At the harmonic transition-state theory on RPBE//rev-vdW-DF2 level, SiH2* → SiH* + H* on the Si-terminated TaSi2(10-12) surface shows a log10 of the forward rate constant in s⁻¹ (200 °C) of 13.0, a log10 of the forward rate constant in s⁻¹ (300 °C) of 13.1, a log10 of the forward rate constant in s⁻¹ (400 °C) of 13.1 and a log10 of the backward rate constant in s⁻¹ (300 °C, per site at unit coverages) of 11.2.
According to HSE, a missing nitrogen atom near the interface of Al0.25Ga0.75N coherently grown on GaN(0001) (1.6 Å into the Al0.25Ga0.75N from interface 2, the N face, (000-1), of GaN against Al0.25Ga0.75N, at a site bonded to 1 Al + 3 Ga, Fermi level at the VBM of GaN, against N2 molecules) (remark: one site in one model; not checked against measurements) has a formation energy (charge +3) of 0.61 eV, a formation energy (charge +2) of 1.10 eV, a formation energy (charge +1) of 1.50 eV, a formation energy (charge 0) of 4.62 eV and a formation energy (charge -1) of 7.89 eV.
According to r2SCAN+rVV10, a Mo atom (bonded to 2 O and 2 Cl, and to 2 Al of the surface) of intact adsorbed MoO2Cl2 on pristine Al(111) (at a coverage of 0.91/nm²) (remark: partly dissociated, with a bond stretched by over 18%; at best metastable, as a reacted form is lower) has a height above the adsorbate-free surface's top heavy atom of 2.0 Å.
At the PBE0-D3(BJ) on r2SCAN+rVV10 geometries level, the reaction Si-N + H2S → Si-SH + H-N of one molecule with one Si-N bond in Si3N4 in the amorphous state (one bond chosen as representative, 1.81 Å long, coordination 4 N at the attacked Si and 3 Si at the leaving N, angles to the bond at that N 114° and 125°) (remark: the same calculation in r2SCAN+rVV10 missed its lab check on reaction energies; a learned potential made the glass; other bonds change too) shows a reaction energy (from the free gas and the empty glass, negative if favourable) of 3.24 eV.